Crystal & Symmetry & Functional & Mean atomic volume [A^3/atom] \\
\hline
MgZn2Se3 & Imm2 & RPBE & 26 \\